With GGA-PBE, we obtain for scheelite-type PbWO4 [I41/a] (at 6 GPa) a mean electron effective mass of 1.00 m_e.
Calculations on TiSiC<sub>2</sub> [No. 186] with GGA-PBE yield a mean electron effective mass of 0.70 m_e.
Calculations on ordered Hf<sub>0.25</sub>Ti<sub>0.75</sub>O<sub>2</sub> [No. 12] (uniaxial [001] strain of -1.5%) with r²SCAN yield a mean electron effective mass of 0.97 m_e.
Calculations on PbTi2SnO6 [P4/mmm] (at 1.5 GPa) with PBE+U (remark: doubtful) yield a mean electron effective mass of 0.71 m_e.
With GGA-PBEsol, we obtain for InGa<sub>3</sub>Al<sub>2</sub>As<sub>6</sub> [No. 156] (biaxial ε<sub>∥</sub> = +0.5%, (11-20) plane) (remark: doubtful: the gap is so narrow that the bands may be inverted) a mean electron effective mass of 0.04 m_e.
Calculations on Pb<sub>3</sub>HfSn<sub>2</sub>O<sub>9</sub> [No. 65] (in the Pb<sub>3</sub>HfTi<sub>2</sub>O<sub>9</sub> lattice) with SCAN (remark: doubtful) yield a mean electron effective mass of 0.29 m_e.
Calculations on Ge3Si5 [C2/c] with PW91 (remark: doubtful) yield a mean electron effective mass of 0.27 m_e.
Calculations on GeSi5N8 [Pm] with GFN1-xTB (tight binding) yield a mean electron effective mass of 0.89 m_e.
Calculations on BaPbZr<sub>2</sub>O<sub>6</sub> [No. 25] (biaxial ε<sub>∥</sub> = +2%, (001) plane) with r²SCAN (remark: doubtful) yield a mean electron effective mass of 0.77 m_e.
Calculations on ordered ZnS<sub>0.5</sub>Se<sub>0.5</sub> [No. 8] with GGA-PBEsol yield a mean electron effective mass of 0.13 m_e.
Calculations on MgBeO<sub>2</sub> [No. 156] with r²SCAN yield a mean electron effective mass of 0.43 m_e.
Calculations on YNbO<sub>4</sub> [No. 4] (ε<sub>biax</sub> = -3% in the (001) plane, all other strains zero) with r²SCAN yield a mean electron effective mass of 1.32 m_e.
Calculations on β-CuAlO<sub>2</sub> (biaxial ε<sub>∥</sub> = +1%, (010) plane) with GGA-PBEsol yield a mean electron effective mass of 0.66 m_e.
With GGA-PBEsol, we obtain for orthorhombic BeSiN<sub>2</sub> [No. 33] a mean electron effective mass of 0.47 m_e.
Calculations on Sn2Ge2SSe3 [Pm] with optB88-vdW yield a mean electron effective mass of 0.30 m_e.
With WC, we obtain for CsPbClI<sub>2</sub> [No. 47] (at 3 GPa) a mean electron effective mass of 0.28 m_e.
With r²SCAN, we obtain for GaAl5Sb6 [Cm] a mean electron effective mass of 0.14 m_e.
With r²SCAN, we obtain for ScAlO3 [R3m] a mean electron effective mass of 1.61 m_e.
Calculations on HfSn3O8 [C222] (-1.5% biaxial strain in the (001) plane) with GGA-PBEsol yield a mean electron effective mass of 0.32 m_e.
With optB88-vdW, we obtain for Al<sub>5</sub>InN<sub>6</sub> [No. 157] a mean electron effective mass of 0.30 m_e.
Calculations on ordered GaSe<sub>0.75</sub>S<sub>0.25</sub> [No. 156] (+1.8% [11-20]/[0001] shear strain) with vdW-DF yield a mean electron effective mass of 0.14 m_e.
With GGA-PBEsol, we obtain for Y<sub>2</sub>ScAlN<sub>4</sub> [No. 8] a mean electron effective mass of 0.26 m_e.
With GGA-PBEsol, we obtain for AlBN<sub>2</sub> [No. 160] (ε<sub>biax</sub> = +2% in the (0001) plane, all other strains zero) a mean electron effective mass of 0.42 m_e.
Calculations on TaNbO<sub>5</sub> [No. 10] (biaxial ε<sub>∥</sub> = -1.5%, (010) plane) with GGA-PBEsol (remark: doubtful) yield a mean electron effective mass of 0.61 m_e.